Pr(HF)(BF4)2F in P21/m / DFT-r2SCAN / mean Bader charge (Pr) 2.52 e / mean Bader charge (B) 2.53 e / mean Bader charge (H) 0.77 e / mean Bader charge (F) -0.83 e
Fe5Cr(PO4)6 in R3 / r2SCAN+U / elastic constant (C11) 261 GPa / elastic constant (C12) 136 GPa / elastic constant (C13) 104 GPa / elastic constant (C33) 219 GPa / elastic constant (C44) 56.3 GPa / elastic constant (C14) 2.6 GPa
CsZnNpS3 in Cmcm / r2SCAN+rVV10 / nearest neighbours (Zn–S) 2.30 Å / nearest neighbours (Np–S) 2.81 Å / nearest neighbours (Cs–S) 3.51 Å
tetragonal K2Sc2Sb2O in I4/mmm, 121Sb nuclear gamma resonance (NGR) spectrum / r2SCAN+rVV10 / isomer shift against InSb (Sb) 1.26 mm/s / quadrupole coupling (Sb) -0.43 mm/s / field gradient Vzz (Sb) 0.98 ×10²¹ V/m² / field gradient's asymmetry (Sb) 0.00
monoclinic CsPbCdCl5 in C2/c / r2SCAN+rVV10 / volume 34.3 Å³ per atom
ZrVO4F in C2/m / DFT-HSE06 / calculated least direct gap 4.36 eV / calculated band gap with spin-orbit coupling 4.18 eV
orthorhombic Y2Ga3Si in Pmm2 / DFT-r2SCAN / elastic constant (C44) 71.9 GPa / elastic constant (C55) 65.4 GPa / elastic constant (C66) 66.4 GPa
Ba3Ag9Al2 in Immm / DFT-r2SCAN / mean Bader charge (Ba) 1.26 e / mean Bader charge (Ag) -0.58 e / mean Bader charge (Al) 0.72 e